Simulation summary

Calculations on Sc2I3Br (C2/m) with r2SCAN+rVV10 yield a heat of formation of -1.42 eV/atom.
Calculations on cobalt antimonate (No. 150) with r2SCAN+U yield a heat of formation of -1.56 eV/atom.
Calculations on Ca₄GeSb (No. 15) with r2SCAN meta-GGA yield a heat of formation of -0.79 eV/atom.
Calculations on ScCr₆Si₆ (No. 191) with r2SCAN meta-GGA yield a heat of formation of -0.26 eV/atom.
With r2SCAN meta-GGA, we obtain for Zr₄NbRu₅ (No. 123) a heat of formation of -0.61 eV/atom.
Calculations on ScInO (No. 166) with r2SCAN meta-GGA yield a heat of formation of -2.22 eV/atom.
Calculations on Sc₂Ir₅Sn (No. 55) with r2SCAN meta-GGA yield a heat of formation of -0.74 eV/atom.
Calculations on Ta₂CrFe (No. 225) with r2SCAN meta-GGA yield a heat of formation of 0.00 eV/atom.
Calculations on Lu₃Mg₂VS₈ (No. 166) with r2SCAN meta-GGA yield a heat of formation of -1.92 eV/atom.
With r2SCAN meta-GGA, we obtain for Ba₃In₂ (No. 139) a heat of formation of -0.46 eV/atom.
With r2SCAN+rVV10, we obtain for EuCd₂Sb₂ (No. 164) a heat of formation of -0.62 eV/atom.
Calculations on Sr3IrAg (C2/m) with r2SCAN meta-GGA yield a heat of formation of -0.22 eV/atom.
With r2SCAN meta-GGA, we obtain for Ca₂Rh₂Zn (No. 15) a heat of formation of -0.46 eV/atom.
Calculations on C₁₄H₁₄Cl₄O (No. 2) with r2SCAN+rVV10 yield a heat of formation of -0.18 eV/atom.
Calculations on K₃Ce₂PuTe₆ (No. 12) with r2SCAN+rVV10 yield a heat of formation of -1.60 eV/atom.
With r2SCAN meta-GGA, we obtain for CuAu₄Si (No. 123) a heat of formation of 0.07 eV/atom.
Calculations on C₁₂H₆O₃ (No. 15) with r2SCAN+rVV10 yield a heat of formation of -0.09 eV/atom.
With r2SCAN+rVV10, we obtain for ZnInAlTe₄ (No. 82) a heat of formation of -0.51 eV/atom.
Calculations on Co₂Ga₃ (No. 164) with r2SCAN meta-GGA yield a heat of formation of -0.16 eV/atom.
Calculations on MgPtSi₂ (No. 11) with r2SCAN meta-GGA yield a heat of formation of -0.47 eV/atom.
With r2SCAN meta-GGA, we obtain for PdHg₄ (No. 229) a heat of formation of -0.13 eV/atom.
With r2SCAN+rVV10, we obtain for C₅H₁₈Cl₃N₅O₃RuS (No. 4) a heat of formation of -0.51 eV/atom.
Calculations on Mg2Co5SnB2 (P4/mbm) with r2SCAN meta-GGA yield a heat of formation of -0.11 eV/atom.
With r2SCAN+rVV10, we obtain for RbNbI₆ (No. 15) a heat of formation of -0.83 eV/atom.
With r2SCAN+rVV10, we obtain for LiPaCl₅ (No. 15) a heat of formation of -2.18 eV/atom.
With r2SCAN meta-GGA, we obtain for Lu₂TlC (No. 194) a heat of formation of -0.56 eV/atom.
With r2SCAN meta-GGA, we obtain for Ti₄N (No. 65) a heat of formation of -0.84 eV/atom.
Calculations on Ti₁₂IrIn₃ (No. 123) with r2SCAN meta-GGA yield a heat of formation of -0.27 eV/atom.
Calculations on TaRu₃Si₂ (No. 123) with r2SCAN meta-GGA yield a heat of formation of -0.58 eV/atom.
With r2SCAN+rVV10, we obtain for K2PmSmTe4 (P2/m) a heat of formation of -1.67 eV/atom.
With r2SCAN meta-GGA, we obtain for SrAu₂In (No. 166) a heat of formation of -0.63 eV/atom.
With r2SCAN meta-GGA, we obtain for Y4Pd3Au (Pmm2) a heat of formation of -0.93 eV/atom.